Compound	Symmetry	Theory	Shear modulus (Hill average) [GPa]	Young's modulus (Hill average) [GPa]	Elastic constant C11 [GPa]	Elastic constant C12 [GPa]	Elastic constant C44 [GPa]	Poisson's ratio (Hill average)
MgMnNb₆	Pm3̄	PET-OMat-S (machine-learned potential)	33.71	94.64	296.3	97.41	12.96	0.404